First-principles data

Task: estimate the HSE06 on r²SCAN geometries result for a Ga atom (bonded to 4 O; 1.91 Å from the defect) at an O vacancy (charge +2; the missing O was bonded to 1 In, 1 Ga and 2 Zn; nearest metals Ga at 1.9 Å, In at 2.1 Å, Zn at 2.5 Å, Zn at 2.5 Å and In at 3.7 Å) in amorphous InGaZnO4 quenched at 3 K/ps (remark: such values missed their lab check; a learned potential made the glass).
Answer: ⁷¹Ga quadrupole coupling constant (C_Q) 28.4 MHz

Q: What does HSE06 on r²SCAN geometries give for a Ga atom (neighbours O at 1.83, 1.84 and 1.87 Å; H at 1.57 Å; nearest metal Ga at 2.87 Å; 1.57 Å from the defect) at interstitial H (charge -1; as H on metal; nearest metals Ga at 1.6 Å, Ga at 1.9 Å, Ga at 2.8 Å, Ga at 2.9 Å and Ga at 2.9 Å) in amorphous Ga2O3 (remark: such values missed their lab check; a learned potential made the glass; usually not the lowest form at this charge)?
A: The ⁷¹Ga quadrupole coupling constant (C_Q) is 14.9 MHz and the EFG asymmetry parameter η is 0.30.

Q: What does HSE06 on r²SCAN geometries give for a Ga atom (bonded to 4 O; 3.08 Å from the defect) at an O vacancy holding one H (charge -1; as H on metal; the missing O was bonded to 2 Ga and 1 Zn; nearest metals Zn at 1.9 Å, Ga at 2.0 Å, Ga at 2.7 Å, Ga at 3.2 Å and In at 3.4 Å) in amorphous multicomponent oxide with In, Ga and Zn cations in a mole ratio of 1:3:2 (remark: such values missed their lab check; a learned potential made the glass; metals trap two of the electrons, and in HSE06 such forms are almost never as stable as charge +1)?
A: The ⁷¹Ga quadrupole coupling constant (C_Q) is 29.3 MHz.